Simulation summary

Compound	Symmetry	Case	Method	Remark	Result
TiCrC2	#166	W at the Cr position, 1 in 7	GGA-PBEsol	-	density of electronic states g(E) within roughly 0.4 eV on either side of the Fermi level 0.493 states/eV per atom
covellite CuS	#194	As at the S position (4-fold site), 16.7% As	PBEsol+D3(BJ)	-	density of electronic states g(E) within roughly 0.4 eV on either side of the Fermi level 0.335 states/eV per atom
LaB5C	#99	-	DFT-LDA	-	density of electronic states g(E) within roughly 0.4 eV on either side of the Fermi level 0.225 states/eV per atom
Ag9InGaBi	#143	neutral interstitial Ag, 36-atom cell	r²SCAN+D4	-	density of electronic states g(E) within roughly 0.4 eV on either side of the Fermi level 0.278 states/eV per atom
Sn2Si2CGe3	#6	-	LAK	-	density of electronic states g(E) within roughly 0.4 eV on either side of the Fermi level 0.032 states/eV per atom
TaSi4C5	#156	neutral O in an interstitial position, 40-atom cell	GGA-PBEsol	doubtful	density of electronic states g(E) within roughly 0.4 eV on either side of the Fermi level 0.146 states/eV per atom
LaSe	#71	-	WC	-	density of electronic states g(E) within roughly 0.4 eV on either side of the Fermi level 0.583 states/eV per atom
TiWSi4	#22	neutral Ti vacancy, 36-atom cell	rev-vdW-DF2	-	density of electronic states g(E) within roughly 0.4 eV on either side of the Fermi level 0.316 states/eV per atom
ordered Ta0.5Nb0.5C	#156	vanadium at the Ta position, 1 in 9	r2SCAN meta-GGA	-	density of electronic states g(E) within roughly 0.4 eV on either side of the Fermi level 0.707 states/eV per atom
FeSiAs	#216	neutral As on the Si site, 24-atom cell	AM05	-	density of electronic states g(E) within roughly 0.4 eV on either side of the Fermi level 0.605 states/eV per atom
TaNbCN	R3m	Sb substituting for Nb, 1 in 7	GGA-PBE	-	density of electronic states g(E) within roughly 0.4 eV on either side of the Fermi level 0.312 states/eV per atom
PdNi	#166	Cd at the Pd position, 25% Cd	GGA-PBEsol	-	density of electronic states g(E) within roughly 0.4 eV on either side of the Fermi level 1.357 states/eV per atom; spin polarization near the Fermi level -55.22 %; net spin magnetization integrated over the cell 3.384 μ_B; max. atomic spin moment ms 0.835 μ_B
MnNiCo2Pd12	#139	-	GGA-PBEsol	-	density of electronic states g(E) within roughly 0.4 eV on either side of the Fermi level 1.276 states/eV per atom; spin polarization near the Fermi level -40.99 %; max. atomic spin moment ms 3.782 μ_B; E_mix (ref. MnCoPd6 and NiCoPd6, both P4/mmm) -0.711 meV atom⁻¹
PdSbSe	#198	-	r2SCAN meta-GGA	-	density of electronic states g(E) within roughly 0.4 eV on either side of the Fermi level 0.378 states/eV per atom
delta′-Ti2N	-	neutral N vacancy, 30-atom cell	r2SCAN meta-GGA	-	density of electronic states g(E) within roughly 0.4 eV on either side of the Fermi level 0.557 states/eV per atom
Ge7C	P3m1	neutral C-on-Ge antisite (site 3 of 7), 32-atom cell	TPSS	-	density of electronic states g(E) within roughly 0.4 eV on either side of the Fermi level 0.140 states/eV per atom
vulcanite CuTe	-	Bi at the Te position, 25% Bi	r²SCAN+D3(BJ)	-	density of electronic states g(E) within roughly 0.4 eV on either side of the Fermi level 0.340 states/eV per atom
MoN	#159	-	rev-vdW-DF2	-	density of electronic states g(E) within roughly 0.4 eV on either side of the Fermi level 0.396 states/eV per atom
WGeSi	#107	In at the Si position, 20% In	GGA-PBEsol	-	density of electronic states g(E) within roughly 0.4 eV on either side of the Fermi level 0.273 states/eV per atom
CuGaAl4O8	#216	Mg at the Al position, 1 in 8	r2SCAN meta-GGA	-	density of electronic states g(E) within roughly 0.4 eV on either side of the Fermi level 0.208 states/eV per atom
IrTe2	#164	Bi at the Ir position, 1 in 9	DFT-LDA	-	density of electronic states g(E) within roughly 0.4 eV on either side of the Fermi level 0.433 states/eV per atom
CaFe2PAs	#107	neutral Fe vacancy, 25-atom cell	GGA-PBE	-	density of electronic states g(E) within roughly 0.4 eV on either side of the Fermi level 0.643 states/eV per atom
Ba2ZrTaO6	#65	Na at the Ba position, 1 in 6	GGA-PBEsol	-	density of electronic states g(E) within roughly 0.4 eV on either side of the Fermi level 0.156 states/eV per atom
W2AlN	#194	-	GGA-PBE	-	density of electronic states g(E) within roughly 0.4 eV on either side of the Fermi level 0.563 states/eV per atom
RuCuAl4	R-3m	Zn substituting for Al (10-fold site), 25% Zn	GGA-PBE	-	density of electronic states g(E) within roughly 0.4 eV on either side of the Fermi level 0.444 states/eV per atom
TiMo2NbS8	#156	Sb at the Mo position (site 2 of 2), 1 in 6	vdW-DF-cx	-	density of electronic states g(E) within roughly 0.4 eV on either side of the Fermi level 0.409 states/eV per atom
PdCo3Si8	#65	-	GGA-PBE	-	density of electronic states g(E) within roughly 0.4 eV on either side of the Fermi level 0.264 states/eV per atom
CrTiN2	#123	Co at the Cr position, 1 in 8	GGA-PBEsol	-	density of electronic states g(E) within roughly 0.4 eV on either side of the Fermi level 0.447 states/eV per atom; spin polarization near the Fermi level 3.13 %; net spin magnetization integrated over the cell 19.45 μ_B; max. atomic spin moment ms 2.434 μ_B
BaTi2As2O	P4/mmm	N substituting for O, 1 in 4	GGA-PBEsol	-	density of electronic states g(E) within roughly 0.4 eV on either side of the Fermi level 0.586 states/eV per atom
tetragonal BaFe2As2	-	P at the As position, 1 in 10	GGA-PBEsol	-	density of electronic states g(E) within roughly 0.4 eV on either side of the Fermi level 0.721 states/eV per atom
InW	#221	-	LDA (VWN)	-	density of electronic states g(E) within roughly 0.4 eV on either side of the Fermi level 0.959 states/eV per atom
cubic CoZrF6	#225	Sc at the Zr position, 1 in 4	r²SCAN+rVV10	doubtful: the cells may be in different spin or electronic states, so their differences needn't come from the stated change	density of electronic states g(E) within roughly 0.4 eV on either side of the Fermi level 0.380 states/eV per atom